DFT results

## tetragonal ordered Cd0.8Hg0.2S (I-4m2, tetragonal)
DFT (PBE) results
lowest optical phonon at the zone centre (negative if imaginary): 27.77 cm⁻¹

## orthorhombic O4SiTi (Cmmm, orthorhombic)
rigid-ion Morse (force field) results
lowest optical phonon at the zone centre (negative if imaginary): 39.21 cm⁻¹